Formula, Symmetry, System, Functional, Remark, Result
ordered Mg0.25Zn0.75Te0.25Se0.75, Cm, -, DFT (PBEsol), -, mean atomic volume 24.8 Å3/atom
MoPt2Se8V, P2, -, rev-vdW-DF2, -, mean atomic volume 21.0 Å3/atom
Fe4Ni3Pt, C2, uniaxial strain ∥ [100]: +3%, DFT (r2SCAN), -, density of states within about 0.2 eV of the Fermi energy 0.763 states/eV per atom; electron spin polarization in an energy window around EF -65.81 %; max. atomic spin moment ms 3.011 μB
beta-acetonitrile (C2H3N), -, "+4.5% uniaxial deformation along [010], cell otherwise fixed", M06, -, calculated minimum direct energy gap 9.250 eV
anti-CdI2-type dititanium oxide, P-3m1, applied [0001]–[1-100] shear of +6.75%, TM, -, calculated energy gap 0.00 eV
Ag2HgSe3SiTe, Cm, (010) in-plane biaxial strain of +1.5%, HSE12s, -, calculated minimum direct energy gap 0.879 eV
YPt2Sb, P63/mmc, -, DFT (PBEsol), -, formation energy from the elements -0.96 eV per atom
CoLiSiZr, F-43m, -, r2SCAN-L, -, mean atomic volume 13.2 Å3/atom
Ge6SnSSe6, R3m, -, HISS, -, calculated energy gap 0.33 eV
Hg3Pb2S2Te3, Cm, -, DFT (r2SCAN), -, hole effective mass mh* harmonically averaged over directions 0.473 m_e
Mo7Ni2Rh, P3m1, using the Ru7RhNi2 cell parameters, hybrid DFT (HSE06), -, calculated energy gap 0.00 eV
AsB2In4N4P, Cm, -, r2SCAN+D3(BJ)-ATM, -, mean atomic volume 14.4 Å3/atom
ordered Rb0.8Cs0.2H, R-3m, -, DFT (PBEsol), -, formation energy from the elements -0.19 eV per atom
C18H15NO2, P2_1, -, r2SCAN+D3(BJ), doubtful: the cell isn't fully relaxed, hole effective mass mh* harmonically averaged over directions 4.685 m_e
Ba2O6SnTi, Fm-3m, -, MACE-MPA-0 (machine-learned potential), -, mean atomic volume 13.8 Å3/atom
Mn3Fe2Pt, P3m1, -, DFT (PBEsol), not the ground state; doubtful, transverse elastic wave velocity in the polycrystal 3.485 km/s; θD from elastic constants 512.3 K